Relaxed structures from a DFT study of an ordered monolayer of the carboxylic acid C11H5F17O2 (R-COOH → RCOO* + H*, R = 1H,1H,2H,2H-perfluorodecyl, H* on a surface anion) on bare rutile GeO2(110)

They can include metastable forms, forms that only their symmetry keeps from distorting, and reference structures, such as a clean host or a free molecule. Many lattices were held, and may come from another functional. Learned potentials proposed many of the starting structures, and made any amorphous part.

A slab (40 Ge and 80 O atoms), relaxed in rev-vdW-DF2 with the first 60 atoms held:
120
Lattice="11.6271 8.4022 0 -3.643 5.0413 0 0 0 48" pbc="T T F"
O -1.823 2.521 1
O 0.502 4.201 1
O 2.828 5.882 1
O 5.153 7.562 1
O 7.479 9.242 1
Ge -0.66 3.361 2.066
Ge 1.665 5.041 2.066
Ge 3.99 6.722 2.066
Ge 6.316 8.402 2.066
Ge 8.641 10.083 2.066
O 0.484 1.776 2.162
O 2.809 3.457 2.162
O -1.805 4.944 2.163
O 5.135 5.137 2.162
O 0.52 6.625 2.163
O 7.46 6.818 2.162
O 2.846 8.305 2.163
O 9.786 8.498 2.162
O 5.171 9.986 2.163
O 7.497 11.666 2.163
Ge -0.002 0 2.459
Ge 2.324 1.68 2.459
Ge 4.649 3.361 2.459
Ge 6.975 5.041 2.459
Ge 9.3 6.722 2.459
O 0.502 4.2 3.44
O 2.827 5.881 3.44
O 5.153 7.561 3.44
O 7.478 9.242 3.44
O 9.804 10.922 3.44
O 2.323 1.68 4.256
O 4.649 3.361 4.256
O 6.974 5.041 4.256
O 9.299 6.722 4.256
O 11.625 8.402 4.256
Ge 0.501 4.201 5.282
Ge 2.827 5.881 5.282
Ge 5.152 7.561 5.282
Ge 7.478 9.242 5.282
Ge 9.803 10.922 5.282
O 0.053 2.372 5.391
O 2.378 4.053 5.391
O -1.375 4.349 5.39
O 4.704 5.733 5.391
O 0.95 6.029 5.39
O 7.029 7.413 5.391
O 3.276 7.71 5.39
O 9.355 9.094 5.391
O 5.601 9.39 5.39
O 7.926 11.071 5.39
Ge 1.161 0.84 5.512
Ge 3.486 2.52 5.512
Ge 5.811 4.201 5.512
Ge 8.137 5.881 5.512
Ge 10.462 7.562 5.512
O 2.323 1.68 6.677
O 4.649 3.36 6.677
O 6.974 5.041 6.677
O 9.3 6.721 6.677
O 11.625 8.402 6.677
O 0.501 4.201 7.28
O 2.827 5.881 7.279
O 5.152 7.561 7.279
O 7.478 9.242 7.279
O 9.803 10.923 7.28
Ge -0.661 3.36 8.455
Ge 1.664 5.041 8.455
Ge 3.99 6.721 8.455
Ge 6.315 8.401 8.455
Ge 8.64 10.082 8.455
O 0.447 1.827 8.576
O 2.772 3.507 8.576
O -1.77 4.894 8.576
O 5.098 5.187 8.575
O 0.556 6.574 8.576
O 7.423 6.868 8.576
O 2.881 8.254 8.576
O 9.749 8.548 8.575
O 5.207 9.935 8.576
O 7.532 11.615 8.576
Ge 2.323 1.68 8.695
Ge 4.648 3.36 8.695
Ge 6.974 5.04 8.695
Ge 9.299 6.721 8.694
Ge 11.625 8.401 8.695
O 0.501 4.2 9.732
O 2.827 5.88 9.732
O 5.152 7.561 9.732
O 7.478 9.241 9.732
O 9.803 10.922 9.733
O 2.323 1.68 10.562
O 4.648 3.361 10.562
O 6.974 5.041 10.561
O 9.299 6.721 10.561
O 11.624 8.401 10.562
Ge 0.501 4.2 11.547
Ge 2.826 5.881 11.547
Ge 5.152 7.561 11.547
Ge 7.477 9.241 11.547
Ge 9.803 10.922 11.547
O 0.017 2.42 11.859
O 2.342 4.101 11.859
O -1.341 4.299 11.859
O 4.668 5.781 11.86
O 0.985 5.98 11.857
O 6.994 7.462 11.859
O 3.31 7.661 11.858
O 9.319 9.142 11.859
O 5.635 9.34 11.858
O 7.961 11.021 11.859
Ge 1.16 0.839 11.954
Ge 3.485 2.52 11.952
Ge 5.811 4.2 11.954
Ge 8.136 5.88 11.952
Ge 10.462 7.561 11.952
O 4.647 3.361 13.044
O 6.973 5.041 13.043
O -1.319 6.72 13.044
O 9.3 6.72 13.043
O 7.982 13.441 13.044

A slab (22 C, 34 F, 40 Ge, 10 H and 84 O atoms), relaxed in rev-vdW-DF2 with the first 60 atoms held:
190
Lattice="3.3333 10.0826 0 -8.2938 1.6804 0 0 0 48" pbc="T T F"
O -4.149 0.84 1
O -1.823 2.521 1
O 0.502 4.201 1
O -5.466 7.562 1
O -3.141 9.242 1
Ge -2.986 1.681 2.066
Ge -0.66 3.361 2.066
Ge 1.665 5.041 2.066
Ge -4.303 8.402 2.066
Ge -1.978 10.083 2.066
O -6.456 1.584 2.163
O 0.484 1.776 2.162
O -4.131 3.264 2.163
O -1.805 4.945 2.163
O -5.484 5.137 2.162
O 0.52 6.625 2.163
O -3.159 6.818 2.162
O -0.833 8.498 2.162
O -5.448 9.986 2.163
O 1.492 10.179 2.162
Ge -0.002 0 2.459
Ge -5.97 3.361 2.459
Ge -3.645 5.041 2.459
Ge -1.319 6.722 2.459
Ge 1.006 8.402 2.459
O -4.149 0.84 3.44
O -1.824 2.52 3.44
O 0.502 4.2 3.44
O -5.466 7.561 3.44
O -3.141 9.242 3.44
O -0.002 0 4.256
O -5.971 3.361 4.256
O -3.645 5.041 4.256
O -1.32 6.722 4.256
O 1.006 8.402 4.256
Ge -4.149 0.84 5.282
Ge -1.824 2.52 5.282
Ge 0.502 4.201 5.282
Ge -5.467 7.561 5.282
Ge -3.141 9.242 5.282
O -2.272 0.692 5.391
O 0.053 2.372 5.391
O -3.701 2.668 5.39
O -1.375 4.349 5.39
O -5.915 5.733 5.391
O 0.95 6.029 5.39
O -3.59 7.413 5.391
O -1.264 9.094 5.391
O -5.018 9.39 5.39
O -2.693 11.07 5.39
Ge -7.133 2.52 5.512
Ge -4.808 4.201 5.512
Ge -2.482 5.881 5.512
Ge -0.157 7.562 5.512
Ge 2.168 9.242 5.512
O -0.002 -0.001 6.677
O -5.971 3.36 6.677
O -3.645 5.041 6.677
O -1.32 6.721 6.677
O 1.006 8.402 6.677
O -1.844 2.515 7.289
O 0.5 4.205 7.277
O -5.457 7.581 7.296
O -3.149 9.246 7.303
O -0.813 10.92 7.305
Ge -2.998 1.679 8.536
Ge -0.677 3.354 8.455
O -5.521 5.187 8.544
Ge -6.615 6.732 8.47
Ge -4.302 8.409 8.535
Ge -1.981 10.084 8.506
O -6.431 1.548 8.588
O 0.445 1.824 8.559
O -4.104 3.22 8.572
Ge -5.973 3.367 8.647
O -1.772 4.908 8.583
Ge -3.652 5.042 8.647
O 0.544 6.574 8.568
O -3.187 6.866 8.589
Ge 1 8.401 8.623
O -0.871 8.531 8.568
O -5.416 9.953 8.596
O 1.465 10.227 8.589
Ge 0 0.008 8.66
Ge -1.322 6.724 8.658
O 0.501 4.196 9.707
O -1.795 2.542 9.759
O -5.495 7.55 9.777
O -3.122 9.25 9.769
O -0.832 10.898 9.779
O -5.999 3.422 10.518
O -3.674 5.045 10.51
O 0.975 8.39 10.487
O -8.277 1.719 10.583
O -1.304 6.713 10.591
Ge 0.5 4.205 11.504
O -2.269 0.706 11.648
O -3.701 2.67 11.602
O -5.021 9.411 11.627
Ge -4.145 0.855 11.704
Ge -1.846 2.535 11.663
O -3.601 7.431 11.662
Ge -5.476 7.582 11.71
Ge -3.163 9.248 11.665
Ge -7.069 2.565 11.818
O -1.329 4.353 11.823
O -5.978 5.776 11.845
Ge -2.545 5.858 11.786
O 0.923 5.991 11.841
Ge -0.129 7.601 11.829
Ge 2.123 9.231 11.758
O -2.69 11.047 11.816
O 0.034 2.43 11.867
Ge -4.812 4.209 11.896
O -1.302 9.122 11.864
O -5.956 3.344 13.015
O -3.631 5.054 12.995
O 1.027 8.422 12.97
O -1.322 6.711 13.071
O -4.955 11.745 13.055
O -2.052 2.386 13.64
H -0.421 0.586 13.701
O -3.955 1.093 13.689
H -1.743 7.311 13.725
O -5.317 7.765 13.663
O -3.419 9.07 13.701
C -3.089 1.876 14.209
C -4.431 8.494 14.238
H -4.157 3.079 15.498
C -3.355 2.325 15.622
H -1.63 3.646 15.629
C -4.689 8.736 15.706
H -5.483 9.507 15.717
F -0.78 1.053 15.927
F -2.045 7.444 15.878
H -2.909 9.966 15.934
H -5.143 7.833 16.14
H -3.791 1.5 16.201
C -2.167 2.981 16.324
F 0.919 2.978 16.469
C -3.499 9.241 16.519
C -1.195 1.968 16.89
C -2.582 8.121 16.966
F -0.571 9.378 17.041
H -2.52 3.592 17.167
H -3.861 9.745 17.426
C 0.087 2.623 17.498
F -0.139 6.619 17.638
F -3.275 7.175 17.698
C -1.399 8.633 17.846
F -1.799 1.219 17.881
F -5.115 3.483 17.859
F -7.3 2.148 18.011
F -0.293 3.76 18.164
F 1.735 8.282 18.265
C -7.413 3.416 18.513
C -0.523 7.552 18.558
C -5.965 3.952 18.826
F -5.963 5.313 18.782
F -1.926 9.456 18.808
C 0.775 8.141 19.233
F -1.274 6.94 19.519
F 0.174 1.684 19.679
F -3.264 2.606 19.765
F -3.474 4.815 19.762
F -4.645 8.684 19.794
F 0.504 9.366 19.763
F 1.287 5.929 19.976
C -5.426 3.502 20.229
F -5.741 2.187 20.417
C -3.87 3.664 20.383
C 1.348 7.232 20.376
C -5.455 9.249 20.741
F -5.28 10.604 20.712
F -1.132 4.183 21.201
F -6.042 4.255 21.186
F 0.574 7.393 21.488
F -2.879 7.748 21.63
F -1.583 2.137 21.882
C -3.391 3.719 21.873
C -1.863 3.443 22.069
C -5.016 8.726 22.149
F -2.929 9.906 22.052
F -5.475 7.45 22.314
F -3.657 4.959 22.37
C -3.467 8.707 22.376
F -4.076 2.788 22.601
F -5.563 9.525 23.106
F -1.516 3.782 23.329
F -3.22 8.453 23.678

A slab (22 C, 34 F, 40 Ge, 10 H and 84 O atoms), relaxed in rev-vdW-DF2 with the first 60 atoms held:
190
Lattice="-12.9447 -1.6804 0 1.3176 -6.7217 0 0 0 48" pbc="T T F"
O -2.831 -5.881 1
O -11.125 -4.201 1
O -0.506 -4.201 1
O -8.799 -2.521 1
O -6.474 -0.84 1
Ge -3.994 -6.722 2.066
Ge -1.668 -5.041 2.066
Ge -9.962 -3.361 2.066
Ge 0.657 -3.361 2.066
Ge -7.637 -1.68 2.066
O -7.464 -6.819 2.163
O -11.143 -6.626 2.162
O -0.524 -6.626 2.162
O -5.138 -5.138 2.163
O -8.818 -4.945 2.162
O -2.813 -3.458 2.163
O -6.492 -3.265 2.162
O -11.107 -1.777 2.163
O -0.488 -1.777 2.163
O -4.167 -1.585 2.162
Ge -9.303 -6.722 2.459
Ge -6.978 -5.041 2.459
Ge -4.652 -3.361 2.459
Ge -2.327 -1.681 2.459
Ge -0.002 0 2.459
O -2.831 -5.882 3.44
O -11.125 -4.202 3.44
O -0.506 -4.202 3.44
O -8.8 -2.521 3.44
O -6.474 -0.841 3.44
O -9.304 -6.722 4.256
O -6.978 -5.041 4.256
O -4.653 -3.361 4.256
O -2.328 -1.681 4.256
O -0.002 0 4.256
Ge -2.832 -5.882 5.282
Ge -11.126 -4.202 5.282
Ge -0.506 -4.202 5.282
Ge -8.8 -2.521 5.282
Ge -6.475 -0.841 5.282
O -7.034 -7.414 5.39
O -11.574 -6.03 5.391
O -0.955 -6.03 5.391
O -4.708 -5.734 5.39
O -9.249 -4.35 5.391
O -2.383 -4.053 5.39
O -6.923 -2.669 5.391
O -10.677 -2.373 5.39
O -0.058 -2.373 5.39
O -4.598 -0.989 5.391
Ge -10.467 -7.562 5.512
Ge -8.141 -5.882 5.512
Ge -5.816 -4.201 5.512
Ge -3.49 -2.521 5.512
Ge -1.165 -0.841 5.512
O -9.304 -6.722 6.677
O -6.978 -5.042 6.677
O -4.653 -3.361 6.677
O -2.328 -1.681 6.677
O -0.002 -0.001 6.677
O -2.833 -5.872 7.304
O -11.127 -4.197 7.283
O -0.524 -4.207 7.293
O -8.79 -2.507 7.292
O -6.478 -0.842 7.306
Ge -3.994 -6.719 8.506
O -11.179 -6.576 8.541
Ge -1.675 -5.041 8.534
Ge 0.643 -3.371 8.466
Ge -9.95 -3.347 8.471
Ge -7.637 -1.677 8.533
Ge -11.625 -8.394 8.644
O -7.435 -6.856 8.6
Ge -9.311 -6.724 8.648
O -0.555 -6.581 8.589
O -5.119 -5.178 8.585
O -8.851 -4.9 8.573
O -2.776 -3.493 8.585
Ge -4.655 -3.357 8.619
O -6.533 -3.222 8.574
O -11.074 -1.821 8.552
O -0.459 -1.818 8.586
O -4.189 -1.538 8.569
Ge -6.985 -5.037 8.658
Ge -2.327 -1.676 8.655
O -11.124 -4.204 9.717
O -2.849 -5.888 9.775
O -0.475 -4.188 9.77
O -8.826 -2.54 9.773
O -6.45 -0.842 9.771
O -11.579 -8.385 10.517
O -9.369 -6.711 10.522
O -4.663 -3.342 10.483
O -7 -5.026 10.577
O -2.329 -1.657 10.576
Ge -11.122 -4.202 11.517
O -7.037 -7.417 11.61
O -2.383 -4.032 11.631
O -0.963 -6.013 11.658
Ge -2.835 -5.85 11.69
Ge -0.516 -4.197 11.686
O -6.934 -2.673 11.676
Ge -8.802 -2.509 11.703
Ge -6.481 -0.854 11.67
Ge -8.199 -5.925 11.782
O -4.706 -5.76 11.808
O -9.277 -4.332 11.845
Ge -5.779 -4.171 11.782
Ge -3.536 -2.527 11.791
O -0.027 -2.377 11.825
O -4.606 -0.946 11.835
Ge -1.111 -0.779 11.766
Ge -10.463 -7.559 11.948
O -11.588 -5.956 11.882
O -10.673 -2.441 11.857
O -9.244 -6.747 13.015
O 1.264 -6.702 13.007
O -4.651 -3.361 12.968
O -6.978 -5.032 13.056
O -2.318 -1.666 13.056
H -6.48 -5.679 13.607
H -1.825 -2.325 13.597
O -2.58 -5.741 13.681
O -0.809 -4.269 13.686
O -8.565 -2.368 13.689
O -6.791 -0.894 13.663
C -1.629 -5.103 14.246
C -7.656 -1.664 14.244
H -1.349 -0.295 15.119
H -5.537 -2.63 15.298
H 0.79 -5.492 15.453
C -1.375 -5.39 15.703
C -7.506 -1.766 15.738
C -0.032 -6.142 15.786
H -6.731 -3.8 15.911
C -6.364 -2.768 16.016
H -5.917 -7.495 16.129
H -2.202 -5.991 16.103
H -8.448 -2.101 16.191
H -1.304 -4.442 16.259
F 0.249 -1.812 16.627
F -10.366 -8.235 16.683
F -3.612 -3.345 16.926
C 0.253 -6.629 17.184
C -12.621 -2.296 17.304
F -5.149 -4.864 17.442
C -5.805 -2.58 17.41
F -5.274 -1.311 17.54
F -2.035 -0.803 17.592
C -4.681 -3.609 17.75
F -10.01 -3.26 17.908
F 0.24 -5.578 18.081
F -6.798 -2.702 18.363
F -2.866 -5.549 18.727
F -11.384 -4.831 18.663
C -12.134 -2.566 18.767
C -10.928 -3.564 18.879
F -1.839 -3.601 19.003
C -4.199 -3.626 19.242
F -10.433 -8.094 19.312
F -8.557 -5.011 19.446
C -2.845 -4.396 19.464
F -0.227 -1.391 19.493
F -4.034 -2.343 19.674
F -5.177 -4.22 19.983
C -10.213 -3.506 20.278
F -9.452 -2.374 20.326
F -1.064 -6.571 20.578
C -9.298 -4.747 20.567
F -10.096 -5.82 20.833
F -0.198 -4.532 20.778
C -2.579 -4.786 20.965
F -6.921 -6.406 21.154
C -1.156 -5.382 21.248
F -3.502 -5.725 21.32
F -11.166 -3.441 21.253
F -7.388 -3.619 21.457
F -2.745 -3.673 21.741
C -8.324 -4.554 21.776
C -7.563 -5.853 22.209
F -11.504 -7.872 22.295
F -8.41 -6.764 22.734
F -1.261 -1.141 22.666
C -0.848 -5.633 22.767
F -9.04 -4.115 22.854
C 0.365 -6.593 23.01
F -6.65 -5.522 23.148
F -1.93 -6.176 23.393
F -0.557 -4.436 23.352
F 0.682 -6.568 24.323
